Computed values

Calculations on Sr4TiN4 in P-1 with r2SCAN meta-GGA yield a volume of 18 Å³/atom.
With r²SCAN+rVV10, we obtain for C13H18ClNO in P-1 an average partial charge on carbon by Bader partitioning of 0.13 e, an average partial charge on hydrogen by Bader partitioning of 0.03 e, an average partial charge on oxygen by Bader partitioning of -1.23 e, an average partial charge on nitrogen by Bader partitioning of -1.02 e and an average partial charge on chlorine by Bader partitioning of 0.04 e.